Calculated properties

Calculations on Fe2Ni3Pt [C2/m] with r²SCAN yield an electric field gradient V_zz at Pt of 4.94 ×10²¹ V/m² and an EFG asymmetry (Pt) of 0.54. With r2SCAN+rVV10, we obtain for BaAu2Se2 [I41/amd] an electric field gradient V_zz at Au of -44.6 ×10²¹ V/m² and an EFG asymmetry (Au) of 0.26. Calculations on holmium incorporated on the lanthanum sublattice in La2ZnTiO6 [P21/c] with r2SCAN with HSE06 band edges (remark: 4f levels left out) yield a charge-state transition level (2+/0) referenced to the VBM of 0.45 eV. With G0W0 from HSE06, we obtain for Sr3Cu2Sc2O5S2 [I4/mmm] (r²SCAN-relaxed geometry) a theoretical direct band gap of 3.66 eV. Experiment gives it an optical gap of 3.1 eV (polycrystal, direct, bulk sample). With HSE06, we obtain for TlCoVS3 [P21/m] a theoretical energy gap of 1.1 eV. With r2SCAN+rVV10 with HSE06 band edges, we obtain for gadolinium incorporated on the indium sublattice in ordered InAs0.875P0.125 [F-43m] (16e position (0.62, 0.62, 0.62), grown under conditions most conducive to this defect) a formation energy in the 0 charge state with the Fermi level at the valence band maximum of 1.77 eV. Calculations on TiV2 [P63/mmc] with r2SCAN with spin–orbit coupling yield a magneto-crystalline anisotropy energy density K_MCA of -0.022 MJ/m³ and a magneto-crystalline anisotropy energy E_MCA of -0.012 meV per magnetic atom. Calculations on Cu2MgSiSe4 [Pmn21] with r²SCAN yield a polaron-renormalized hole effective mass of 0.88 m_e. With r2SCAN+rVV10, we obtain for a film of Cd(0001) on Sr-ended SrVO3(001) an interface distance d_int of 3.13 Å. Calculations on electron transport in Bi3AsTe6 [R3m] with r2SCAN with spin–orbit coupling (remark: The undoped crystal's own electrons and holes change the coefficient by 10 μV/K or more up to 10¹⁹ per cm³ at 300 K, up to 10¹⁹ at 600 K and up to 10²⁰ at 900 K, and the second set's often at heavier doping and lower temperature too. Those values, of which some even have their sign reversed, hang on the gap, and on giving electrons and holes the same relaxation time. r2SCAN usually makes a gap too narrow. HSE06 gives these bands a gap of 0.07 eV) yield a maximum S²σ/τ at 600 K of 13 ×10¹⁰ W/(m K² s) and a maximum S²σ/τ at 900 K of 28 ×10¹⁰ W/(m K² s). With HSE06 with spin–orbit coupling, we obtain for electron transport in MgS [P63mc] a maximum S²σ/τ at 300 K of 2.1 ×10¹⁰ W/(m K² s), a maximum S²σ/τ at 600 K of 6.1 ×10¹⁰ W/(m K² s) and a maximum S²σ/τ at 900 K of 19 ×10¹⁰ W/(m K² s). Calculations on Tl2IrBr2F4 [C2/m] with r2SCAN+rVV10 yield a theoretical band gap including spin-orbit coupling of 0.48 eV. Calculations on a film of Ta(110) on LaScO3(010) with r2SCAN+rVV10 yield an interface distance d_int of 1.39 Å. With r²SCAN, we obtain for LaAu4Sn12 [Im-3] an electric field gradient V_zz at Au of 8.48 ×10²¹ V/m², an EFG asymmetry (Au) of 0.00, an abs(C_Q) for Au of 112 MHz and a highest NQR transition frequency for Au of 56.1 MHz. With r²SCAN, we obtain for Pt4Cu3Sb [I4/mmm] an electric field gradient V_zz at Pt of -14.4 ×10²¹ V/m² and an EFG asymmetry (Pt) of 0.77. With r2SCAN with spin–orbit coupling, we obtain for LaMnPdSi2 [I-4m2] a m_L(La) with spins along the c direction of -0.002 μB, a m_L(Mn) with spins along the c direction of 0.006 μB, an orbital magnetic moment of lanthanum with spins along the a axis of -0.001 μB and an orbital magnetic moment of manganese with spins along the a axis of 0.012 μB. With HSE06 with a spin-orbit shift, we obtain for a Bi2Te3/BiTeCl van der Waals heterostructure (remark: unreliable, as it has next to no gap) a theoretical E_g(BiTeCl) of 1.337 eV and a theoretical E_g(Bi2Te3) of 0.439 eV. Calculations on Au-197 Mossbauer data on HfAuAl2 [P4/mmm] with r²SCAN yield a quadrupole splitting (QS) at the Au site of 2.16 mm/s, an electric field gradient V_zz at Au of 20.4 ×10²¹ V/m² and an EFG asymmetry (Au) of 0.00. With r²SCAN, we obtain for the 197Au Mössbauer spectrum of Sr4AuN [I41/a] a quadrupole splitting (QS) at the Au site of 0.91 mm/s, an electric field gradient V_zz at Au of 8.61 ×10²¹ V/m² and an EFG asymmetry (Au) of 0.00. With r²SCAN, we obtain for CoRhIr [Imm2] an EFG asymmetry (Rh) of 0.55. Calculations on a tungsten self-interstitial in triclinic La2W2O9 (optimal growth conditions for forming the defect) with r2SCAN with HSE06 band edges yield a formation energy in the +6 charge state with the Fermi level at the valence band maximum of -14.68 eV, a formation energy in the +5 charge state with the Fermi level at the valence band maximum of -12.52 eV, a formation energy in the +3 charge state with the Fermi level at the valence band maximum of -7.15 eV, a formation energy in the +2 charge state with the Fermi level at the valence band maximum of -4.03 eV, a formation energy in the +1 charge state with the Fermi level at the valence band maximum of -0.37 eV and a formation energy in the 0 charge state with the Fermi level at the valence band maximum of 3.36 eV. With r2SCAN with HSE06 band edges, we obtain for nickel incorporated on the lutetium sublattice in LuBi(BO3)2 [R-3] (optimal growth conditions for forming the defect) a formation energy with the Fermi level at midgap of -0.05 eV. Calculations on a film of Bi(0001) on Ta2C(0001) with r2SCAN+rVV10 yield an adhesion energy W_ad (capped at twice the metal's surface energy) of 0.71 J m-2. Calculations on CuPSe3 [C2/m] with r2SCAN+rVV10 shifted to the HSE06 gap yield an optical constant n at 589 nm of 1.94. Calculations on Y2AuZn2 [C2/m] with r²SCAN yield an electric field gradient V_zz at Au of 26.0 ×10²¹ V/m², an EFG asymmetry (Au) of 0.36, an abs(C_Q) for Au of 344 MHz and a highest NQR transition frequency for Au of 176 MHz. Calculations on NiMn3O8 [R-3m] with r2SCAN with spin–orbit coupling yield an orbital magnetic moment of manganese with spins along the a axis of -0.011 μB. Calculations on Na2PtO3 [Fddd] with r2SCAN with spin–orbit coupling yield a Seebeck coefficient S (undoped, DOS scattering, 900 K) of -894 μV/K. With r2SCAN with spin–orbit coupling, we obtain for CrPd4PtP [P4/mmm] an orbital magnetic moment of chromium with spins along the a axis of 0.059 μB. Calculations on NiPdPtAl [Pmmm] with r²SCAN yield an electric field gradient V_zz at Pt of -16.7 ×10²¹ V/m², an EFG asymmetry (Pt) of 0.50 and an EFG asymmetry (Al) of 0.20. Calculations on Rb2CuRhBr6 [P-3m1] with r2SCAN+rVV10 shifted to the HSE06 gap yield an absorption coefficient at 589 nm from direct transitions of 5.8 per μm. With r²SCAN, we obtain for ordered Ba0.5Ca0.5P2O6 [P21/c] (absolute temperature 300 K) a frequency ω at which the normalized cumulative κ_L of 100 nm grains reaches 50% of 53 cm⁻¹. With r²SCAN, we obtain for the 193Ir Mössbauer spectrum of RhIr [C2/m] a quadrupole splitting (QS) at the Ir site of -0.19 mm/s, an electric field gradient V_zz at Ir of -1.21 ×10²¹ V/m² and an EFG asymmetry (Ir) of 0.40.